DFT results

We ran ωB97M-V//PBE0-D3(BJ) on the gas-phase reaction HfMeCl3 → HfCl3 + Me (remark: not checked against measurements) and found that its bond dissociation enthalpy at 298 K is 326.6 kJ/mol, its Gibbs energy of reaction at 298 K and 1 bar is 282 kJ/mol, its Gibbs energy of reaction at 500 K and 1 bar is 252 kJ/mol and its Gibbs energy of reaction at 700 K and 1 bar is 223 kJ/mol.
When the gas-phase reaction SiH(OMe)3 → SiH(OMe)2 + OMe is calculated with r2SCAN-D4//PBE0-D3(BJ) (remark: not checked against measurements), the bond dissociation enthalpy at 298 K is 471.5 kJ/mol.
When the gas-phase reaction TaF5(OMe2) → TaF5 + Me2O is calculated with CCSD(T)//PBE0-D3(BJ) (remark: not checked against measurements), the bond dissociation enthalpy at 298 K is 113.9 kJ/mol.
When the gas-phase reaction SbMe2I → SbMe2 + I is calculated with PBE0-D3(BJ), the bond dissociation enthalpy at 298 K is 235.1 kJ/mol and the reaction entropy at 298 K and 1 bar is 125 J/(mol K).
When the gas-phase reaction Se(OEt)2 → Se(OEt) + OEt is calculated with CCSD(T)//PBE0-D3(BJ) (remark: not checked against measurements), the bond dissociation enthalpy at 298 K is 245.7 kJ/mol.
We ran ωB97M(2)//PBE0-D3(BJ) on the gas-phase reaction TaPhF4 → TaF4 + Ph (remark: not checked against measurements) and found that its bond dissociation enthalpy at 298 K is 345.2 kJ/mol.
When the gas-phase reaction Al(NMe2)3 → Al(NMe2)2 + NMe2 is calculated with ωB97M(2)//PBE0-D3(BJ) (remark: not checked against measurements), the bond dissociation enthalpy at 298 K is 390.4 kJ/mol.
We ran PBE0-D3(BJ) on the gas-phase reaction InMe2(OiPr) → InMe2 + OiPr (remark: not checked against measurements) and found that its bond dissociation enthalpy at 298 K is 319.8 kJ/mol and its reaction entropy at 298 K and 1 bar is 176 J/(mol K).
When the gas-phase reaction Ge(dmp)2 → Ge(dmp) + dmp (dmp: 3-dimethylaminopropyl) is calculated with CCSD(T)//PBE0-D3(BJ) (remark: not checked against measurements), the bond dissociation enthalpy at 298 K is 280.4 kJ/mol.
We ran ωB97M(2)//PBE0-D3(BJ) on the gas-phase reaction Rh(MeCp)(cod) → Rh(cod) + MeCp (cod: 1,5-cyclooctadiene) (remark: not checked against measurements; far from the other functionals) and found that its bond dissociation enthalpy at 298 K is 431.7 kJ/mol.
When the gas-phase reaction Sn(thd)2 → Sn(thd) + thd (thd: 2,2,6,6-tetramethyl-3,5-heptanedionato) is calculated with PBE0-D3(BJ) (remark: not checked against measurements), the bond dissociation enthalpy at 298 K is 357.0 kJ/mol and the reaction entropy at 298 K and 1 bar is 233 J/(mol K).
We ran CCSD(T)//PBE0-D3(BJ) on the gas-phase reaction Pt(CO)3(NMe3) → Pt(CO)2(NMe3) + CO (remark: not checked against measurements) and found that its bond dissociation enthalpy at 298 K is 51.0 kJ/mol.
When the gas-phase reaction Si(NMe2)3(OPh) → Si(NMe2)3 + OPh is calculated with CCSD(T)//PBE0-D3(BJ) (remark: not checked against measurements), the bond dissociation enthalpy at 298 K is 445.7 kJ/mol.
When the gas-phase reaction MoOCl3 → MoOCl2 + Cl is calculated with ωB97M-V//PBE0-D3(BJ), the bond dissociation enthalpy at 298 K is 314.5 kJ/mol, the Gibbs energy of reaction at 298 K and 1 bar is 276 kJ/mol, the Gibbs energy of reaction at 500 K and 1 bar is 250 kJ/mol and the Gibbs energy of reaction at 700 K and 1 bar is 223 kJ/mol.
When the gas-phase reaction PdCp(allyl) → PdCp + allyl is calculated with r2SCAN-D4//PBE0-D3(BJ) (remark: not checked against measurements; a structure keeps a stray imaginary mode), the bond dissociation enthalpy at 298 K is 308.2 kJ/mol.
We ran r2SCAN-D4//PBE0-D3(BJ) on the gas-phase reaction TaCl5(NCMe) → TaCl5 + MeCN (NCMe: acetonitrile) (remark: not checked against measurements) and found that its bond dissociation enthalpy at 298 K is 77.4 kJ/mol.
When the gas-phase reaction Zr(NMe2)4(OMe2) → Zr(NMe2)4 + Me2O is calculated with CCSD(T)//PBE0-D3(BJ) (remark: not checked against measurements), the bond dissociation enthalpy at 298 K is 48.1 kJ/mol.
When the gas-phase reaction Ru(CO)4(PH3) → Ru(CO)3(PH3) + CO is calculated with r2SCAN-D4//PBE0-D3(BJ) (remark: this method missed its lab check), the bond dissociation enthalpy at 298 K is 148.9 kJ/mol.
We ran CCSD(T)//PBE0-D3(BJ) on the gas-phase reaction Si(OH)4 → Si(OH)3 + OH (remark: not checked against measurements) and found that its bond dissociation enthalpy at 298 K is 576.9 kJ/mol.
We ran ωB97M-V//PBE0-D3(BJ) on the gas-phase reaction Sc(OtBu)3 → Sc(OtBu)2 + OtBu (remark: not checked against measurements) and found that its bond dissociation enthalpy at 298 K is 479.4 kJ/mol, its Gibbs energy of reaction at 298 K and 1 bar is 431 kJ/mol, its Gibbs energy of reaction at 500 K and 1 bar is 395 kJ/mol and its Gibbs energy of reaction at 700 K and 1 bar is 358 kJ/mol.
When the gas-phase reaction InCl2(OSiH3) → InCl(OSiH3) + Cl is calculated with r2SCAN-D4//PBE0-D3(BJ) (remark: not checked against measurements), the bond dissociation enthalpy at 298 K is 353.1 kJ/mol.
When the gas-phase reaction AgCl(thf) → AgCl + THF (thf: tetrahydrofuran) is calculated with r2SCAN-D4//PBE0-D3(BJ) (remark: not checked against measurements), the bond dissociation enthalpy at 298 K is 102.6 kJ/mol.
We ran CCSD(T)//PBE0-D3(BJ) on the gas-phase reaction W(CF3)F5 → WF5 + CF3 and found that its bond dissociation enthalpy at 298 K is 167.7 kJ/mol.
We ran r2SCAN-D4//PBE0-D3(BJ) on the gas-phase reaction WOCl4(NCMe) → WOCl4 + MeCN (NCMe: acetonitrile) (remark: this method missed its lab check) and found that its bond dissociation enthalpy at 298 K is 60.0 kJ/mol.
We ran PBE0-D3(BJ) on the gas-phase reaction AlMe2 → AlMe + Me (remark: not checked against measurements) and found that its bond dissociation enthalpy at 298 K is 196.9 kJ/mol and its reaction entropy at 298 K and 1 bar is 123 J/(mol K).
We ran ωB97M(2)//PBE0-D3(BJ) on the gas-phase reaction TiCp(NMe2)3 → Ti(NMe2)3 + Cp (remark: not checked against measurements) and found that its bond dissociation enthalpy at 298 K is 364.3 kJ/mol.
When the gas-phase reaction Zn(acac)2(C2H4) → Zn(acac)2 + C2H4 (acac: acetylacetonato) is calculated with r2SCAN-D4//PBE0-D3(BJ) (remark: not checked against measurements; a ligand is only loosely held), the bond dissociation enthalpy at 298 K is 12.1 kJ/mol.
When the gas-phase reaction GaMe2(NC4H8) → GaMe2 + NC4H8 (NC4H8: pyrrolidino) is calculated with CCSD(T)//PBE0-D3(BJ) (remark: not checked against measurements), the bond dissociation enthalpy at 298 K is 340.6 kJ/mol.
When the gas-phase reaction ZnH(NEt2) → Zn(NEt2) + H is calculated with PBE0-D3(BJ), the bond dissociation enthalpy at 298 K is 330.2 kJ/mol and the reaction entropy at 298 K and 1 bar is 121 J/(mol K).
We ran ωB97M-V//PBE0-D3(BJ) on the gas-phase reaction AlBr3(thf) → AlBr3 + THF (thf: tetrahydrofuran) (remark: this method missed its lab check) and found that its bond dissociation enthalpy at 298 K is 151.0 kJ/mol, its Gibbs energy of reaction at 298 K and 1 bar is 101 kJ/mol, its Gibbs energy of reaction at 500 K and 1 bar is 66 kJ/mol and its Gibbs energy of reaction at 700 K and 1 bar is 31 kJ/mol.
When the gas-phase reaction VO(OEt)3 → VO(OEt)2 + OEt is calculated with CCSD(T)//PBE0-D3(BJ) (remark: not checked against measurements), the bond dissociation enthalpy at 298 K is 372.3 kJ/mol.
When the gas-phase reaction YBr → Y + Br is calculated with PBE0-D3(BJ) (remark: not checked against measurements), the bond dissociation enthalpy at 298 K is 435.3 kJ/mol and the reaction entropy at 298 K and 1 bar is 98 J/(mol K).